Compound & System & Theory & Remark & Result \\
\hline
H atom transfer from adsorbed CH2CHCH to the Al-terminated NiAl(100) surface, leaving CHCHCH* & - & r²SCAN+rVV10//rev-vdW-DF2 & not checked against measurements & reaction energy for separately adsorbed reactants and products -0.79 eV \\
bare Rh(111) & reaction AlMe2(OiPr) → AlMe(OiPr)* + Me* (dissociative adsorption), 0.99 nm² cell & RPBE//r²SCAN+rVV10 & not checked against measurements; its electronic state is in doubt; r2SCAN+rVV10's magnetism here may be an artefact & reaction energy ΔE, separated reactants → product -0.43 eV; reaction energy for the lowest-energy site found, from separated reactants to product -0.54 eV \\